At the PET-OMat-S (machine-learned potential) level, orthorhombic ZrAuSb [Pnma] shows a bulk modulus B of 93 GPa.
At the PET-MAD-S 1.6 (machine-learned potential) level, Ca4CdPb2 [R-3m] shows a bulk modulus B of 33 GPa.
According to PBEsol, cubic K$_{3}$SF [Pm-3m] has a bulk modulus B of 27 GPa.
According to PET-OMat-S (machine-learned potential), tetragonal Fe$_{3}$Co$_{4}$Ga [P4/mmm] has a bulk modulus B of 183 GPa.